Simulation summary

compound, symmetry, case, functional, remark, result
TaO, "P4/nmm, No. 129", in the unit cell of VO, PBEsol, -, density of states within about 0.2 eV of the Fermi energy 0.364 states/eV per atom; average Fermi velocity 6.858 10⁵ m/s
MnFe₂Si, "Fm-3m, No. 225", [110]–[001] shear strain: +2.4%, MS2, -, density of states within about 0.2 eV of the Fermi energy 0.817 states/eV per atom; average Fermi velocity 1.577 10⁵ m/s; spin polarization P close to the Fermi level 99.92 %; highest spin magnetic moment among all atomic sites 2.329 μ_B
SrPbSe₂, "P4/mmm, No. 123", -, PBEsol, -, elastic stiffness coefficient c13 14.52 GPa; elastic stiffness coefficient c33 121.9 GPa; elastic stiffness coefficient c44 15.27 GPa; Poisson's ratio ν_H in the Hill approximation 0.269; v_L (polycrystal) 3.645 km/s; polycrystalline shear wave velocity 2.048 km/s
LaCuAl₂Ga, "I4mm, No. 107", under biaxial strain of -3% in the (001) plane, HSE06, -, density of states within about 0.2 eV of the Fermi energy 0.183 states/eV per atom; energy relative to the unstrained structure 12.95 meV atom⁻¹; mean in-plane normal stress in the tension-positive convention -3.788 GPa
CaPd₂PAs, "I4mm, No. 107", -, MACE-MPA-0 (machine-learned potential), -, minimum optical phonon frequency ω_min at the Γ point (imaginary modes negative) 51.05 1/cm
Mo6RuAlC4, P-6m2, -, PBEsol, -, V/N 12.0 A^3/atom
cubic double perovskite Sr₂AlNbO₆, -, under biaxial strain of -0.5% in the (110) plane, PBEsol, -, energy relative to the unstrained structure 0.691 meV atom⁻¹; mean in-plane normal stress in the tension-positive convention -1.905 GPa
YCuGa2Al4, P4/mmm, -, LDA, -, formation enthalpy -0.34 eV atom⁻¹
ordered Mg₀.₅Hg₀.₅Te, "P3m1, No. 156", -, LDA, doubtful: it includes the strain energy of another functional's geometry, formation enthalpy -0.45 eV atom⁻¹
CdZn₂In₂O₆, "R3m, No. 160", -, PBEsol, without LO-TO splitting, highest Γ-point phonon frequency 663 1/cm
Ba₄SbI₂Cl₃, "Cm, No. 8", -, PBEsol0+SOC, -, V/N 42.5 A^3/atom
MgZn4S4Se, R3m, -, PET-OMat-S (machine-learned potential), -, formation enthalpy -0.91 eV atom⁻¹
CuZn₂Al, "Pmm2, No. 25", -, OFR2, -, density of states within about 0.2 eV of the Fermi energy 0.231 states/eV per atom; average Fermi velocity 8.539 10⁵ m/s
SrAl₂O₄, "Ama2, No. 40", -, r2SCAN+rVV10, doubtful, harmonic mean of the directional hole effective masses 1.934 m0
Pb2CdSnSe4, R3m, -1.6% uniaxial strain along [0001], DD-PBE0, -, calculated E_g 0.42 eV
Sc2Se, P63mc, on the lattice of Sc2S, MACE-MPA-0 (machine-learned potential), without LO-TO splitting, highest Γ-point phonon frequency 271 1/cm